First-principles data

Formula & Symmetry & Functional & Theoretical minimum direct energy gap [eV] \\
\hline
Ba$_4$BiAsO & I4mm & hybrid DFT (HSE06) & 1.12 \\